The point defect N_i^{0} in NiRu2W (space group #123) (supercell size: 32 atoms, reference: pure elements) was studied in r2SCAN, where its formation energy equals 0.89 eV. Within PBEsol, a neutral O interstitial in La4Zn2In (space group R-3m) (28-atom cell) is found to have a density of states within about 0.4 eV of the Fermi level of 0.964 states/eV per atom. Ru2WTa3(001) surface (space group #74) (20.1 Å thick layer) was studied in HSE06, where its density of states within about 0.2 eV of the Fermi level equals 0.394 states/eV per atom. Within HSE06, IrNb8(100) surface (space group #139) (14.5 Å thick layer) is found to have a calculated band gap of 0.00 eV.